First-principles data

formula  symmetry  method  bulk modulus K [GPa]
GaAlSe2  P-6m2  PET-OMAD-S+D3(BJ) (machine-learned potential)  39